First-principles data

| formula | space group | case | functional | mean outward shift of the defect site's first shell of neighbours [Å] | largest shift of a host atom [Å] |
|---|---|---|---|---|---|
| Rh5AuIn4 | P4/mmm | neutral Au vacancy, 40-atom cell | r²SCAN | -0.066 | 0.127 |